First-principles data

Formula, Symmetry, Functional, Result
LiCa2Rh2, Immm, r2SCAN, Ca quadrupolar coupling magnitude 2.78 MHz; highest zero-field quadrupole resonance frequency of the Ca nuclei 0.551 MHz; rhodium electric field gradient (Vzz) -0.67 ×10²¹ V/m²; EFG asymmetry parameter η at the Rh site 0.49
Zn2Mn(PO4)2, P-1, r2SCAN+U, Mn quadrupolar coupling magnitude 107 MHz; highest zero-field quadrupole resonance frequency of the Mn nuclei 31.3 MHz; phosphorus electric field gradient (Vzz) -1.45 ×10²¹ V/m²; EFG asymmetry parameter η at the P site 0.51
Cr2NiIr9, P4/mmm, r2SCAN, Ni quadrupolar coupling magnitude 2.18 MHz; highest zero-field quadrupole resonance frequency of the Ni nuclei 1.09 MHz
C11H9F2N5OS, P-1, r2SCAN+rVV10, S quadrupolar coupling magnitude 33.9 MHz; highest zero-field quadrupole resonance frequency of the S nuclei 18.5 MHz
ordered BaMg1.5Zn0.5Sn2, P-4m2, r2SCAN, Zn quadrupolar coupling magnitude 2.23 MHz; highest zero-field quadrupole resonance frequency of the Zn nuclei 0.668 MHz
ThScZn2Ga2, P-3m1, r2SCAN, Sc quadrupolar coupling magnitude 9.36 MHz; highest zero-field quadrupole resonance frequency of the Sc nuclei 2.00 MHz; zinc electric field gradient (Vzz) 4.59 ×10²¹ V/m²; EFG asymmetry parameter η at the Zn site 0.00; Zn quadrupolar coupling magnitude 13.6 MHz; highest zero-field quadrupole resonance frequency of the Zn nuclei 4.07 MHz
NiGaAl, Pnma, r2SCAN, Ga quadrupolar coupling magnitude 37.5 MHz; highest zero-field quadrupole resonance frequency of the Ga nuclei 21.3 MHz; aluminum electric field gradient (Vzz) 3.40 ×10²¹ V/m²; EFG asymmetry parameter η at the Al site 0.82; Al quadrupolar coupling magnitude 12.1 MHz; highest zero-field quadrupole resonance frequency of the Al nuclei 3.29 MHz
Sr2Pt4InGe3, P-4m2, r2SCAN, In quadrupolar coupling magnitude 109 MHz; highest zero-field quadrupole resonance frequency of the In nuclei 18.2 MHz
Rb2BrClF8, Immm, r2SCAN, Br quadrupolar coupling magnitude 1170 MHz; highest zero-field quadrupole resonance frequency of the Br nuclei 585 MHz; chlorine electric field gradient (Vzz) -76.5 ×10²¹ V/m²; EFG asymmetry parameter η at the Cl site 0.00; Cl quadrupolar coupling magnitude 151 MHz; highest zero-field quadrupole resonance frequency of the Cl nuclei 75.6 MHz
HfTiGe2O8, I-4m2, r2SCAN, Ti quadrupolar coupling magnitude 27.4 MHz; highest zero-field quadrupole resonance frequency of the Ti nuclei 5.87 MHz
HfPd6Cu, P4/mmm, r2SCAN, Cu quadrupolar coupling magnitude 3.04 MHz; highest zero-field quadrupole resonance frequency of the Cu nuclei 1.52 MHz
CsRbCu2Se2, P21/m, r2SCAN+rVV10, Rb quadrupolar coupling magnitude 10.1 MHz; highest zero-field quadrupole resonance frequency of the Rb nuclei 5.03 MHz; copper electric field gradient (Vzz) -8.36 ×10²¹ V/m²; EFG asymmetry parameter η at the Cu site 0.11; Cu quadrupolar coupling magnitude 44.5 MHz; highest zero-field quadrupole resonance frequency of the Cu nuclei 22.3 MHz
CuAu3GaAl, P2_1/m, r2SCAN, Ga quadrupolar coupling magnitude 13.2 MHz; highest zero-field quadrupole resonance frequency of the Ga nuclei 6.62 MHz; aluminum electric field gradient (Vzz) -1.71 ×10²¹ V/m²; EFG asymmetry parameter η at the Al site 0.73; Al quadrupolar coupling magnitude 6.06 MHz; highest zero-field quadrupole resonance frequency of the Al nuclei 1.68 MHz
RbHg2InCl8, P-1, r2SCAN+rVV10, In quadrupolar coupling magnitude 241 MHz; highest zero-field quadrupole resonance frequency of the In nuclei 37.8 MHz
Sr2La4Sn3O2, I4/mmm, r2SCAN, La quadrupolar coupling magnitude 39.3 MHz; highest zero-field quadrupole resonance frequency of the La nuclei 8.18 MHz; oxygen electric field gradient (Vzz) 0.87 ×10²¹ V/m²; EFG asymmetry parameter η at the O site 0.00; O quadrupolar coupling magnitude 0.541 MHz; highest zero-field quadrupole resonance frequency of the O nuclei 0.162 MHz
SrMg2PtGe, I4mm, r2SCAN, Mg quadrupolar coupling magnitude 4.31 MHz; highest zero-field quadrupole resonance frequency of the Mg nuclei 1.23 MHz; germanium electric field gradient (Vzz) 4.42 ×10²¹ V/m²; EFG asymmetry parameter η at the Ge site 0.00; Ge quadrupolar coupling magnitude 21.0 MHz; highest zero-field quadrupole resonance frequency of the Ge nuclei 3.49 MHz